First-principles data

Ru (space group P63/mmc), V on Ru's site at the coherent twin boundary on (10-12)
functional: RPBE on r²SCAN geometries
remark: not checked against measurements
ΔE_seg (smaller-volume site in the fault plane, negative = segregation favored): -0.341 eV

β-Si3N4(0001) with 6.0 NH2 and 6.0 NH per nm², band of the antisymmetric Si-N stretch of NH bonded to two Si (one mode per cell) at the reacting site after the step N-H* + SiMe2(NMe2)2 → N-SiMe(NMe2)2* + CH4, 1.5 nm² cell
functional: r²SCAN+rVV10
remark: such values missed their lab check in r2SCAN+rVV10; the product may have lower forms
harmonic frequency: 943 cm^-1

neutral He atom interacting with a neutral Cs atom in vacuum, ΔE = E_pair − ΣE_atom, lowest electronic state identified
functional: scalar-relativistic Hartree-Fock
remark: not checked against measurements
interatomic potential at 2.4 Å: 0.480 eV
interatomic potential at 2.6 Å: 0.289 eV
interatomic potential at 2.8 Å: 0.190 eV
interatomic potential at 3 Å: 0.136 eV
interatomic potential at 3.25 Å: 0.098 eV
interatomic potential at 3.5 Å: 0.075 eV

H diffusion along the coincidence interface of Ru(0001) with Ti-terminated TiN(111), 16:13 supercell match, relative rotation 13.9°, with the strain (0.3% and 0.3%) applied to TiN
functional: DFT-r2SCAN
remark: this method missed its lab check; an idealized interface
energy barrier for interstitial hydrogen migration parallel to [2-1-10]: 0.66 eV
energy barrier for interstitial hydrogen migration parallel to [01-10]: 0.66 eV

surface decomposition of (CH3)3CNH2* to (CH3)3CNH* + H* on the Si termination of tetragonal-phase WSi2(112)
functional: harmonic transition-state theory on r²SCAN+rVV10//rev-vdW-DF2
remark: the same calculation in rev-vdW-DF2 missed its lab check on barriers
log₁₀ of the forward rate constant k_f (s⁻¹) at 200 °C: 3.4
log₁₀ of the forward rate constant k_f (s⁻¹) at 300 °C: 5.1
log₁₀ of the forward rate constant k_f (s⁻¹) at 400 °C: 6.3
log10 of the reverse rate constant in s⁻¹ at 300 °C, per site at unit coverages: -0.8
log10 of the probability of reaction per surface impingement from the gas at 300 °C: -0.1

the reaction TiCpCl3* → TiCl3* + (Cp)* on Al-terminated Al3Ti(110)
functional: harmonic transition-state theory on RPBE//rev-vdW-DF2
remark: only an estimate, as no saddle converged
log₁₀ of the forward rate constant k_f (s⁻¹) at 200 °C: 0.1
log₁₀ of the forward rate constant k_f (s⁻¹) at 300 °C: 2.2
log₁₀ of the forward rate constant k_f (s⁻¹) at 400 °C: 3.7
log10 of the reverse rate constant in s⁻¹ at 300 °C, per site at unit coverages: 2.5
log10 of the probability of reaction per surface impingement from the gas at 300 °C: -14.2

*CH3CN + *O → *CH2CN + *OH on Ni(111)
functional: harmonic transition-state theory on r²SCAN+rVV10//rev-vdW-DF2
remark: the same calculation in rev-vdW-DF2 missed its lab check on barriers
log10(k_f/s⁻¹) at 200 °C, per site at unit coverages: 1.1
log10(k_f/s⁻¹) at 300 °C, per site at unit coverages: 3.2
log10(k_f/s⁻¹) at 400 °C, per site at unit coverages: 4.6
log10 of the reverse rate constant in s⁻¹ at 300 °C, per site at unit coverages: 5.6

bare tungsten(110), reaction toluidine → C7H8N* + H* (by N-H scission; toluidine = p-toluidine), simulation cell cross-section 1.13 nm²
functional: optB88-vdW//r²SCAN+rVV10
remark: r2SCAN+rVV10 missed its lab check on barriers
activation barrier from the adsorbed state: 0.88 eV
apparent activation energy relative to the separated reactants: -2.12 eV

hydroxylated m-ZrO2(-111) with 4.5 × 10¹⁴ bridging OH/cm², reaction O-H* + Ru(EtCp)2 → O-Ru(EtCp)* + EtCpH (Ru(EtCp)2 = bis(ethylcyclopentadienyl)ruthenium) at a full inhibitor layer of butanal (bound by butanal + H* → C4H9O*; 3.0 per nm²), less one molecule per cell,, at a gas pressure of 10 Pa, in a 1.33 nm² simulation cell
functional: transition-state theory on r²SCAN+rVV10
remark: not checked against measurements; an unconfirmed saddle; with estimated vibrations
Arrhenius E_a of the reaction from the adsorbed state at 250 °C: 2.42 eV
log10 of the pre-exponential factor for the reaction from the adsorbed state in s⁻¹ at 250 °C: 12.5
log k (base 10, k in s⁻¹) for the surface reaction from the adsorbed state at 250 °C: -10.9
log10 of the backward rate constant (s⁻¹) at 250 °C: 13.0
log10 of the reactive uptake coefficient at 250 °C: -19.2

Ge(100)-(2×1) slab fully Br-capped at the dimers, one Br per dimer atom, etch step (*Ge)2(*GeBr)GeBr → the surface without it + GeBr2(g) (GeBr2 leaving, with its neighbour's Br), 1.28 nm^2 surface supercell
functional: r²SCAN+rVV10
ΔZPE of the barrier: -0.07 eV

a-InGaZnO (In:Ga:Zn = 1:1:2), O atom (neighbours Ga at 1.89 Å (which has 4 O), Zn at 1.99 Å (4 O), In at 2.07 Å (5 O), Zn at 2.29 Å (5 O)), defect-free, melt-quenched sample 1, broadened by 1 eV, energy scale aligned to the experimental peak of ZnO
functional: LAK with a full core hole on r²SCAN geometries
remark: such values missed their lab check; a learned potential made the glass
rising-edge energy at 0.25 Mb in the O K-edge absorption spectrum: 531.86 eV
O K-edge absorption centroid position in the 528–548 eV window: 538.53 eV
O K-edge NEXAFS peak position (1st of 4): 533.5 eV
energy of the 2nd of 4 maxima in the oxygen K-edge X-ray absorption spectrum: 535.4 eV
O K-edge photoabsorption peak location (no. 3 of 4): 537.1 eV
energy position of peak 4 of 4 in the O K-edge X-ray absorption near-edge structure: 544.7 eV

gaseous AlF3, name: aluminium trifluoride
functional: ωB97M-V//ωB97X-D3(BJ)
remark: unsure, as CCSD(T) disagrees
AIE: 14.16 eV

wurtzite GaN, gallium–nitrogen divacancy (VGa–VN), charge +1, spin 1/2, about C1 symmetry, nucleus: N with 4 Ga at 1.95 Å, 2.98 Å from the atom with the most spin
functional: DFT-HSE06
smallest-magnitude principal value of the ¹⁴N hyperfine tensor: 2.13 MHz
intermediate-magnitude principal value of the ¹⁴N hyperfine tensor: 2.13 MHz
A(¹⁴N) principal value (largest in magnitude): 8.60 MHz
core contribution to A_iso(¹⁴N): -2.05 MHz

wurtzite GaN with Ti on 18.8% of the cation sites and compensating vacancies on 6.25% of the cation sites, stress-free, one quasi-random Ga36Ti9N48 cell
functional: DFT (LDA)
remark: not checked against measurements
static dielectric constant perpendicular to c at fixed strain: 10.89
ε_zz (static, z ∥ c) at constant strain: 12.97

S_W in free-standing monolayer 2H-WS2 under 4% biaxial tensile strain
functional: r²SCAN+rVV10
stable charge state at midgap Fermi level: 0.00 e

near-interfacial V_O defect with one Cl atom added, a-SiO2 on a-InGaZnO4, model #2, distance from interface 1 into the amorphous InGaZnO4: 6.6 Å
functional: DFT-HSE06
remark: one site in one model; shallow levels aren't counted
equilibrium charge state over the entire bandgap of amorphous InGaZnO4: 1 e